Calculated properties

Ta(NH₃)Cl₄* → Ta(NH₃)Cl₃* + Cl* on the N-terminated ε-TaN(101̄1) surface; RPBE//rev-vdW-DF2 (remark: this method puts whole depositions too far uphill); reaction energy relative to isolated adsorbed species, without coadsorbate interactions: -0.88 eV
α-quartz silicon(IV) oxide (P3₂21), interstitial Cu atom (Cuᵢ), charge +2, spin 1/2, about C1 symmetry, nucleus: O with 2 Si at 1.65 to 1.67 Å and 1 Cu at 2.26 Å, 2.26 Å from the atom with the most spin; HSE06 (remark: the sign means little, as η is near 1); ¹⁷O quadrupole coupling constant: -4.61 MHz; asymmetry parameter η: 0.99
conversion of the ring species cyclo[C(CH₂CH₃)CH₂CH₂CH₂CH]* to cyclo[C(CH₂CH₃)CH₂CH₂CHCH]* with release of H* onto Rh(111); rev-vdW-DF2 (remark: not checked against measurements); reaction energy relative to isolated adsorbed species, without coadsorbate interactions: -0.41 eV
acac/Ru(101̄5), 1.35 nm² cell, acac: acetylacetonate; optB88-vdW//rev-vdW-DF2 (remark: not checked against measurements); coverage-dependent average formation energy per adsorbate, θ = 0.7 nm⁻², relative to CH₄, H₂O and H₂ in the gas phase: 2.78 eV; coverage-dependent average formation energy per adsorbate, θ = 1.5 nm⁻², relative to CH₄, H₂O and H₂ in the gas phase: 2.86 eV; coverage-dependent average formation energy per adsorbate, θ = 2.2 nm⁻², relative to CH₄, H₂O and H₂ in the gas phase: 3.01 eV; coverage-dependent average formation energy per adsorbate, θ = 3.0 nm⁻², relative to CH₄, H₂O and H₂ in the gas phase: 3.30 eV; coverage-dependent average formation energy per adsorbate, θ = 4.4 nm⁻², relative to CH₄, H₂O and H₂ in the gas phase: 3.91 eV
ZB AlN containing zirconium dopants on 12.5% of cation sites and compensating cation vacancies at a site fraction of 4.17%, zero external stress, random alloy modelled by one Al₄₀Zr₆N₄₈ SQS; r2SCAN+rVV10 (remark: not checked against measurements); a: 4.434 Å
substitutional nitrogen impurity (N_O) in low-density (4.75 g cm⁻³) amorphous InGaZnO₄, threefold O site in the pristine host with Ga at 1.84 Å and In at 2.04 and 2.11 Å, EF = EC, ½N₂ and ½O₂ as references; HISS (remark: a learned potential made the glass; not checked against measurements, and a related check on crystals missed; a single hole may be bound too weakly; one site in one model); E_f (q = 0): 4.84 eV
columbium (Nb) (Im3̄m), sheared along [1̄1̄1] on (112), cell otherwise free to relax; r2SCAN (remark: the structure may change to another form before the highest stress); volume strain εV under 2.4% applied shear strain: 0.0 %; volume strain εV under 3% applied shear strain: 0.0 %; volume strain εV under 3.5% applied shear strain: 0.1 %; volume strain εV under 5.2% applied shear strain: 0.1 %; volume strain εV under 7% applied shear strain: 0.1 %; volume strain εV under 10.5% applied shear strain: 0.3 %
an isolated pair of neutral Ca and Au atoms, lowest electronic state found, the interaction energy over the bare nuclei's repulsion; scalar-relativistic r2SCAN (remark: not checked against measurements); V(r)/[Z₁Z₂e²/(4πε₀r)] at a separation of 2.2 Å: -0.000208
monoclinic HfO2 (P21/c), In on Hf's site next to N on O's site, charge +3, at a 3-fold site of O, C1 symmetry, local vibrational mode: the highest of 2; RPBE at r2SCAN's lattice (remark: its lab check passed, but had no case like this); harmonic frequency: 1086 cm-1
Pb2ZrTiO6 (R3m), Sb on Ti's site, with the pure elements as reservoirs; rev-vdW-DF2 with HSE06 band edges (remark: not checked against measurements); defect formation enthalpy with the Fermi energy at midgap: 5.30 eV; defect charge state q (EF at midgap): 1 e
wurtzite ZnO (P63mc), Mg on Zn's site, neutral, 1e20 defects/cm³; HSE06 (partly with r2SCAN force constants) + T-matrix and Boltzmann transport (remark: the same calculation in r2SCAN missed its lab check; the longest shear waves are probably too slow); ⟨τph-def⁻¹⟩ at 0.5 THz (IFC perturbation only): 0.0010 ns⁻¹; ⟨τph-def⁻¹⟩ at 1 THz (IFC perturbation only): 0.010 ns⁻¹
gaseous RhMeCl2, name: dichloro(methyl)rhodium; ωB97X-D3(BJ) (remark: a ground state's spin is unsure); Rh-C internuclear distance: 2.007 Å; center–ligand internuclear distance R(Rh–Cl): 2.209 Å; C-Rh-Cl bond angle (min.): 95 °; θ_max(C–Rh–Cl): 98 °; angle Cl-Rh-Cl: 167 °
gaseous AlMe(NH2)2⁺, doublet, cation of: diamido(methyl)aluminium; ωB97X-D3(BJ); vibrational zero-point energy: 2.351 eV
clean TiN(100), reaction MoF6 → MoF5* + F* at a full inhibitor layer of acetic acid (bound by AcOH → C2H3O2* + ½ H2; 5.6 per nm²), 1.78 nm² supercell, gas pressure 10 Pa; transition-state theory on r2SCAN+rVV10 (remark: not checked against measurements; each molecule is taken to wait as the bound ion; from a constrained structure, not a true saddle; other bonds change too; the adsorbed precursor is ionized, so this holds only at about one per cell; the inhibitors move aside, over an unknown barrier; the product can fall back, so it assumes a further step that takes 1 s; the top may be a constrained point on the way into the layer; with estimated vibrations); log10 of the net rate per site in s⁻¹ at 250 °C, ignoring competing reactions: -1.7; log10 of the net rate per site in s⁻¹ at 400 °C, ignoring competing reactions: -1.6; log10 of the net rate per site in s⁻¹ at 550 °C, ignoring competing reactions: -2.5
amorphous Al₂O₃ film surface with an areal OH density of 7.2/nm², dicarbonyl(methylcyclopentadienyl)(nitrosyl)molybdenum adsorbed on a full inhibitor layer of acetic acid (bound by AcOH + OH* → C2H3O2* + H2O; 5.4 per nm²), less one molecule per cell,, 1.11 nm² periodic slab model; HSE06-D3(BJ)//r2SCAN+rVV10 (remark: not checked against measurements; one patch of a glass that a learned potential made; the reference layer relaxed to a lower form; the slab has a lower form); adsorption energy for molecular (undissociated) adsorption, negative if favorable: -0.97 eV
Ga₉Pt₂Y₃ (Immm), r2SCAN-relaxed structure, a < b < c; r2SCAN + Boltzmann transport with a constant mean free path (remark: not checked against measurements); orbital contribution to the transverse MR ratio (3-axis avg., B·λ = 100 T·nm): 2.0 %; orbital contribution to the transverse MR ratio (3-axis avg., B·λ = 1000 T·nm): 50 %; longitudinal orbital magnetoresistance Δρ/ρ at Bℓ = 100 T nm, averaged over three axes: 0.95 %; longitudinal orbital magnetoresistance Δρ/ρ at Bℓ = 1000 T nm, averaged over three axes: 17 %